First-principles data

When the gas-phase dissociative ionization e⁻ + PbO2 → PbO⁺ + O + 2 e⁻ is calculated with B2GP-PLYP-D3(BJ)//ωB97X-D3(BJ) (remark: not checked against measurements), the reaction threshold energy from thermochemistry at 0 K is 10.93 eV. We ran r²SCAN-D4//ωB97X-D3(BJ) on the gas-phase dissociative electron attachment e⁻ + Ru(EtCp)Et → Ru(EtCp)⁻ + C2H5 (remark: not checked against measurements; a ground state's spin is unsure) and found that its reaction threshold energy from thermochemistry at 0 K is 2.45 eV. We ran B2GP-PLYP-D3(BJ)//ωB97X-D3(BJ) on the gas-phase ion-pair formation e⁻ + AsH2I → AsH2⁺ + I⁻ + e⁻ (remark: not checked against measurements) and found that its reaction threshold energy from thermochemistry at 0 K is 8.46 eV. We ran PBE0-D3(BJ)//ωB97X-D3(BJ) on the gas-phase dissociative electron attachment e⁻ + 4-CF3C6H4NH2 → C7H5F3N (SMILES [NH]c1ccc(C(F)(F)F)cc1) + H⁻ (parent molecule: 4-(trifluoromethyl)aniline) (remark: not checked against measurements) and found that its reaction threshold energy from thermochemistry at 0 K is 3.30 eV.